First-principles data

The reaction O-H* + Hf(MeCp)2Me(OMe) → O-Hf(MeCp)2Me* + MeOH (Hf(MeCp)2Me(OMe) = methoxo(methyl)bis(methylcyclopentadienyl)hafnium) at a full inhibitor layer of (dimethylamino)trimethylsilane (bound by SiMe3(NMe2) + H* → SiC3H9* + C2H7N; 2.8 per nm²), less one molecule per cell, on a-SiO$_2$ slab with 4.1 surface OH per nm² (1.45 nm² cell, gas at 10 Pa) was studied in transition-state theory on rev-vdW-DF2//r²SCAN+rVV10 (remark: not checked against measurements; an unconfirmed saddle; one patch of a glass that a learned potential made; the slab has a lower form; with estimated vibrations), where its Arrhenius activation energy for reaction from the adsorbed state (250 °C) equals 0.78 eV, its log10 of the rate constant from the adsorbed state in s⁻¹ at 250 °C equals 3.3, its log10(k$_{rev}$/s⁻¹) at 250 °C equals 12.4 and its log10 of the probability of reaction per gas-surface collision at 250 °C equals -8.6.